Calculated properties

crystal; system; theory; remark; result
the reaction Ru(Cp)* → Ru(cyclo[CCHCHCHCH])* + H* on Ru(0001) precovered with 3.9 N per nm²; 1.02 nm² cell; harmonic transition-state theory on rev-vdW-DF2; "this method missed its lab check on clean surfaces' barriers; the layer rearranges into a higher form than its reference, and a lower one may exist; the search may have missed a lower arrangement of the layer"; "log10 of the forward rate constant in s⁻¹ (200 °C) 1.5; log10 of the forward rate constant in s⁻¹ (300 °C) 3.4; log10 of the forward rate constant in s⁻¹ (400 °C) 4.8; log10 of the backward rate constant in s⁻¹ (300 °C, per site at unit coverages) 9.3"
the reaction MoOCl3* → MoOCl2* + Cl* on Mo(321); -; harmonic transition-state theory on rev-vdW-DF2; "this method missed its lab check on barriers; it probably has a faster way to split; no saddle, as the path falls straight to the products"; "log10 of the forward rate constant in s⁻¹ (200 °C) 12.5; log10 of the forward rate constant in s⁻¹ (300 °C) 12.5; log10 of the forward rate constant in s⁻¹ (400 °C) 12.5; log10 of the backward rate constant in s⁻¹ (300 °C, per site at unit coverages) 5.5; log10 of the reaction probability per collision from the gas (300 °C) 0.0"
reaction of adsorbed Cp with adsorbed atomic O to form adsorbed cyclo[CCHCHCHCH] and adsorbed OH on Rh(211); -; harmonic transition-state theory on optB88-vdW//rev-vdW-DF2; the same calculation in rev-vdW-DF2 missed its lab check on barriers; "log10 of the forward rate constant in s⁻¹ (200 °C, per site at unit coverages) 0.2; log10 of the forward rate constant in s⁻¹ (300 °C, per site at unit coverages) 2.4; log10 of the forward rate constant in s⁻¹ (400 °C, per site at unit coverages) 4.0; log10 of the backward rate constant in s⁻¹ (300 °C, per site at unit coverages) 2.8"
reaction CHC* → CH* + C* on the Si-terminated tetragonal MoSi₂(112) surface; -; harmonic transition-state theory on optB88-vdW//rev-vdW-DF2; "the same calculation in rev-vdW-DF2 missed its lab check on barriers; a much lower path may exist"; "log10 of the forward rate constant in s⁻¹ (200 °C) -8.0; log10 of the forward rate constant in s⁻¹ (300 °C) -4.2; log10 of the forward rate constant in s⁻¹ (400 °C) -1.6"